Simulation summary

Calculations on orthorhombic AlTa<sub>3</sub>Zr<sub>2</sub> (Cmmm) with r²SCAN yield an average distance from Zr to its 8 nearest neighbors of 2.955 Å.
With r²SCAN, we obtain for orthorhombic Nb<sub>3</sub>V<sub>2</sub>Zr (Imm2) an average distance from Zr to its 8 nearest neighbors of 2.910 Å.
Calculations on monoclinic TaZr<sub>3</sub>Y<sub>4</sub>As<sub>4</sub> (C2/m) with r²SCAN yield an average distance from Zr to its 8 nearest neighbors of 2.888 Å and an average distance from Ta to its 8 nearest neighbors of 2.862 Å.
With r²SCAN, we obtain for orthorhombic In<sub>3</sub>Pd<sub>3</sub>Pt<sub>3</sub>Sc<sub>2</sub>Zr (Imm2) an average distance from Zr to its 8 nearest neighbors of 2.826 Å.